DFT results

Crystal & Space group & System & Functional & Remark & Result \\
\hline
tetragonal Hf2Co & I4/mcm & - & LDA (VWN) & - & DOS near EF (about ±0.2 eV) 1.035 states/eV per atom \\
CdCo3O4 & P-4m2 & - & rev-vdW-DF2 & not the ground state & DOS near EF (about ±0.2 eV) 0.853 states/eV per atom; spin polarization near the Fermi level -46.10 %; highest spin magnetic moment among all atomic sites 2.368 μ_B \\
tetragonal BaAlGaSn2 & I-4m2 & - & SCAN+rVV10 & - & DOS near EF (about ±0.2 eV) 0.407 states/eV per atom \\
orthorhombic NbAl & Cmmm & - & PBEsol & - & DOS near EF (about ±0.2 eV) 0.457 states/eV per atom; mean carrier speed at the Fermi energy 5.513 10⁵ m/s; polycrystalline shear modulus in the Voigt-Reuss-Hill approximation 74.55 GPa; E_Hill 192.7 GPa; Poisson's ratio (Voigt–Reuss–Hill average) 0.293; longitudinal sound velocity vl (polycrystalline) 6.471 km s⁻¹ \\
Zr6ZnSn & Pm-3 & - & r²SCAN & - & DOS near EF (about ±0.2 eV) 1.056 states/eV per atom \\
Ni2Ga2Al & P-3m1 & - & r²SCAN & - & DOS near EF (about ±0.2 eV) 0.244 states/eV per atom \\
trigonal MgLaPt2Al2 & P-3m1 & - & HSE06 & - & DOS near EF (about ±0.2 eV) 0.441 states/eV per atom \\
tetragonal RhPd2In3 & P4/mmm & - & rVV10 & - & DOS near EF (about ±0.2 eV) 0.522 states/eV per atom \\
hexagonal Zr3Ti3SiAs2 & P-62m & - & HSE06 & - & DOS near EF (about ±0.2 eV) 0.279 states/eV per atom \\
β-tungsten diphosphide & - & under biaxial strain of -2% in the (100) plane & r²SCAN & - & DOS near EF (about ±0.2 eV) 0.178 states/eV per atom; energy relative to the unstrained structure 16.61 meV atom⁻¹; mean in-plane normal stress in the tension-positive convention -9.239 GPa \\
orthorhombic Ti3Mg5 & Pmmm & with the lattice vectors of Ti3In5 & PBEsol & - & DOS near EF (about ±0.2 eV) 1.038 states/eV per atom; spin polarization near the Fermi level -7.08 %; highest spin magnetic moment among all atomic sites 0.547 μ_B \\
cubic Fe2Co & Fd-3m & - & PBEsol & doubtful & DOS near EF (about ±0.2 eV) 1.294 states/eV per atom; spin polarization near the Fermi level -29.28 % \\
TiP-type zirconium monoarsenide & P63/mmc & under +5.4% shear between [11-20] and [0001] & SCAN+rVV10 & - & DOS near EF (about ±0.2 eV) 0.306 states/eV per atom; energy relative to the unstrained structure 21.68 meV atom⁻¹; σ_shear 6.334 GPa \\
TiAl3-type Pd3In & I4/mmm & at p = 7.5 GPa & WC & - & DOS near EF (about ±0.2 eV) 0.423 states/eV per atom; mean carrier speed at the Fermi energy 6.211 10⁵ m/s \\
hexagonal LaIrSb & P63/mmc & with the lattice vectors of LaNiSb & optB88-vdW & - & DOS near EF (about ±0.2 eV) 0.970 states/eV per atom \\
orthorhombic Hf2CoN & Cmcm & -0.8% uniaxial deformation along [010] & rVV10 & - & DOS near EF (about ±0.2 eV) 0.706 states/eV per atom \\